SrNbIr2Al (I-4m2) by r²SCAN => interband ε_2 at 0.5 eV 45, interband ε_2 at 0.75 eV 40, interband ε_2 at 1 eV 26, interband ε_2 at 1.25 eV 22, interband ε_2 at 1.5 eV 16, interband ε_2 at 2 eV 19
LaPtSn (No. 189) by r²SCAN => L* (CIELAB colour) 76, a* 5, b* 3, C* (CIELAB color) 6
CsLiZrCl₆ (No. 163) by r2SCAN+rVV10 => average electron effective mass 21.00 mₑ
Pd2TiSn (P4/mmm) by r²SCAN => d_NN(Pd–Pd) 2.68 Å, minimum palladium–titanium bond distance d_min 2.73 Å, minimum palladium–tin bond distance d_min 2.90 Å
MgPt₆Sb (No. 123) by r²SCAN => volume 15.8 Å³/atom
Sc₂Mg₂Pd₃ (No. 166) by r²SCAN => Bader partial charge averaged over Sc sites 1.58 e, Bader partial charge averaged over Mg sites 1.46 e, Bader partial charge averaged over Pd sites -2.02 e
Ce₂H₂I₃Cl (No. 156) by r2SCAN+rVV10 => electron effective mass in the ab plane 33 mₑ
Y₆Zn₂₃P (No. 225) by r²SCAN => reflectivity (450 nm) 54 %, reflectivity (550 nm) 58 %, reflectivity (633 nm) 59 %, reflectivity (650 nm) 58 %
Nb₂Co₂Pt (No. 127) by r²SCAN => DOS at the Fermi level (SOC included) 0.46 per eV per atom, binding energy per atom relative to free atoms (SOC included) 5.73 eV per atom
YScCr₂O₈ (No. 22) by r2SCAN+U shifted to the HSE06 gap => RI at 589 nm (along a) 2.96, RI at 589 nm (along b) 2.99, n_c(589 nm) 3.03
Nb5Si3 (P63/mcm) by r²SCAN => interband ε_2 at 0.5 eV 70, interband ε_2 at 0.75 eV 60, interband ε_2 at 1 eV 44, interband ε_2 at 1.25 eV 34, interband ε_2 at 1.5 eV 29, interband ε_2 at 2 eV 28
Ba2Zn4In3Sn (P-4m2) by r²SCAN => DOS at E_F 0.43 per eV per atom
V(CN₂)F (No. 63) by r2SCAN+rVV10 => fluorine 2p occupation number per atom 5.6, normalized first moment of the occupied F 2p projected density of states about the VBM -5.70 eV
Ba4CaSe5 (R-3m) by r2SCAN+rVV10 => principal component of the electric field gradient at the calcium site 0.97 ×10²¹ V/m², quadrupole asymmetry parameter for calcium 0.00, magnitude of the Ca quadrupole coupling constant 0.953 MHz, highest Ca NQR frequency 0.204 MHz
Cs₃In₂Cl₉ (No. 167) by r2SCAN+rVV10 => electron effective mass in the ab plane 0.52 mₑ, electron effective mass m_e* along the c direction 1.1 mₑ
zinc phosphorus trisulfide (No. 148) by r2SCAN+rVV10 shifted to the HSE06 gap => threshold energy for direct absorption of 1 per micrometer 3.68 eV, theoretical absorption onset energy minus bandgap 0.45 eV, threshold energy for direct absorption of 10 per micrometer 4.29 eV, absorption coefficient at 589 nm from direct transitions 0.00 per μm, ideal solar conversion efficiency of a 0.5 micron thick PV cell without phonon-assisted absorption 0.6 %
Cu3Ag5 (P4mm) by r²SCAN => reflectivity (450 nm) 59 %, reflectivity (550 nm) 78 %, reflectivity (633 nm) 91 %, reflectivity (650 nm) 92 %
ErSeI (No. 59) by r2SCAN+rVV10 => erbium 5d occupation number per atom 1.8, selenium 4p occupation number per atom 4.7, normalized first moment of the occupied Se 4p projected density of states about the VBM -1.83 eV, iodine 5p occupation number per atom 5.3, normalized first moment of the occupied I 5p projected density of states about the VBM -1.54 eV
Y₂Mn₅B₄ (No. 69) by r²SCAN => absorptive part ε_2 of the interband dielectric function averaged from 800 to 2500 nm 27
CdSnBrCl3 (Cmcm) by r2SCAN + spin-orbit coupling => VB spin splitting 0.00 meV, spin-splitting parameter α of the valence band 0.00 eV Å, conduction-electron spin splitting 0.00 meV, linear spin-splitting coefficient of the conduction band 0.00 eV Å
Fe₂Nb₂O₇ (No. 12) by r2SCAN+U => largest spin magnetic moment in an atom-centered sphere 3.46 Bohr magnetons
Zr₃AlO (No. 63) by r²SCAN => magnitude of the O quadrupole coupling constant 0.867 MHz, highest O NQR frequency 0.236 MHz
Sc2HfRh3Ge3 (Amm2) by r²SCAN => DOS at E_F 0.47 per eV per atom
C15H17BrN2O4 (P21) by HSE => theoretical minimum direct energy gap 5.59 eV, theoretical band gap in the presence of spin-orbit coupling 5.56 eV